Computed values

## RuPdZnGa in Pmmm
r²SCAN results
imaginary part of the dielectric constant due to interband transitions at 0.5 eV: 14
imaginary part of the dielectric constant due to interband transitions at 0.75 eV: 16
imaginary part of the dielectric constant due to interband transitions at 1 eV: 17
imaginary part of the dielectric constant due to interband transitions at 1.25 eV: 17
imaginary part of the dielectric constant due to interband transitions at 1.5 eV: 21
imaginary part of the dielectric constant due to interband transitions at 2 eV: 18

## Rh3Zn2In in P4/mmm
r²SCAN results
cell volume per atom: 14.3 Å3/atom